First-principles data

[r2SCAN+rVV10] tetragonal SrSe2 (I4/mcm, #140), temperature: 300 K: frequency at which the normalised accumulated lattice thermal conductivity for 100 nm crystallites reaches 50% = 70 cm⁻¹, frequency at which the normalised accumulated lattice thermal conductivity for 100 nm crystallites reaches 90% = 122 cm⁻¹
[r2SCAN+U] NiSn(PO4)2 (P21/m), at 600 K: frequency at which the normalised accumulated lattice thermal conductivity for 100 nm crystallites reaches 50% = 73 cm⁻¹, frequency at which the normalised accumulated lattice thermal conductivity for 100 nm crystallites reaches 90% = 181 cm⁻¹
[r2SCAN+U] CoTiF6 (R-3), at 300 K: frequency at which the normalised accumulated lattice thermal conductivity for 100 nm crystallites reaches 50% = 76 cm⁻¹, frequency at which the normalised accumulated lattice thermal conductivity for 100 nm crystallites reaches 90% = 307 cm⁻¹
[DFT-r2SCAN] trigonal ScAlIrO6 (P-31c, #163), temperature: 600 K: frequency at which the normalised accumulated lattice thermal conductivity for 100 nm crystallites reaches 50% = 89 cm⁻¹, frequency at which the normalised accumulated lattice thermal conductivity for 100 nm crystallites reaches 90% = 251 cm⁻¹